First-principles data

Task: estimate the MACE-MPA-0 (machine-learned potential) result for CuAu3In5Sn3 [Cm].
Answer: shear modulus (Hill average) 16.30 GPa, Young's modulus (Hill average) 44.79 GPa, highest zone-centre vibration of the computed cell 137.0 cm⁻¹, energy of mixing from Au4In5Sn3 and Cu4In5Sn3 in the I-42m structure 3.322 meV/atom, Poisson's ratio (Hill average) 0.374 and longitudinal speed of sound in a polycrystal 3.011 km/s

Q: What does HSE06 hybrid DFT give for the (10$\bar{1}$0) facet of AuNiBi$_2$ [P$\bar{3}$m1] (7.5 Å thin film)?
A: The density of states within about 0.2 eV of the Fermi level is 0.355 states/eV per atom.

Q: What does rVV10 give for Ba6GaBi2 [P-62m] (remark: doubtful: it includes the strain energy of another functional's geometry)?
A: The formation energy is -0.62 eV per atom.

Task: estimate the PET-MAD-S 1.6 (machine-learned potential) result for Sr$_2$Ag [I4/mcm].
Answer: volume 37.9 Å³ per atom

Q: What does HSE06 hybrid DFT give for the (110) facet of MgPd$_2$Cu [Fm$\bar{3}$m] (8.6 Å thin film)?
A: The calculated band gap is 0.00 eV.

Q: What does r2SCAN+D4 give for a neutral O interstitial in NaSrGaF6 [P312] (27-atom cell, from the pure elements)?
A: The formation energy is 2.44 eV.

Task: estimate the HSE06 hybrid DFT result for the (11$\bar{2}$0) facet of Sc$_4$RhInGa$_2$ [R$\bar{3}$m] (4.7 Å thin film).
Answer: density of states within about 0.2 eV of the Fermi level 0.663 states/eV per atom

Q: What does HSE03 give for neutral v$_{Cu}$ (next to 12 Cu) in Cu$_7$In [Fm$\bar{3}$m] (simulation box of 32 atoms)?
A: The density of states within about 0.4 eV of the Fermi level is 0.217 states/eV per atom.

Q: What does rev-vdW-DF2 give for Pb$_{In}$ in Pt$_7$In [Fm$\bar{3}$m] (1/4 substitution) (remark: doubtful: it includes the strain energy of another functional's geometry)?
A: The substitution energy is 1.22 eV.

Task: estimate the r2SCAN meta-GGA result for the (11-20) surface of YCu2As2 [P-3m1] (6.0 Å film).
Answer: density of states within about 0.2 eV of the Fermi level 0.655 states/eV per atom

Task: estimate the DFT (PBEsol) result for the (10-10) surface of Li4BaBi2 [R-3m] (4.2 Å film) (remark: doubtful: the cells may differ in a second way, such as a distortion that only some of them made, so their differences needn't come from the stated change).
Answer: work function 2.59 eV

Q: What does HSE06 hybrid DFT give for the (110) facet of TiPd$_2$Zn$_3$ [P4mm] (6.7 Å thin film) (remark: doubtful)?
A: The work function is 4.40 eV.